Calculations on In3NAsSb (space group P3m1) (at 0.5 GPa) with revPBE+D3(BJ) yield a D(E) averaged from about 0.4 eV below to about 0.4 eV above E<sub>F</sub> of 0.143 states/eV per atom.
Calculations on SnPtS<sub>4</sub> (space group C2/m) ([001] axis strained uniaxially by +1.5%) with PBE+D3(BJ) yield a harmonic mean of the directional hole effective masses of 0.773 m_0, an elastic strain energy of 1.902 meV per atom and a longitudinal stress in uniaxial tension (+) or compression (−) of 1.981 GPa.
With PBEsol, we obtain for rutile platinum dioxide a volume of 10.9 Å3/atom.
With PBEsol, we obtain for Ge2Sb2Te5 (space group Cm) (-3% biaxial strain in the (001) plane, other dimensions held) an elastic strain energy of 21.07 meV per atom and a ⟨σ<sub>∥</sub>⟩ (tension positive) of -4.036 GPa.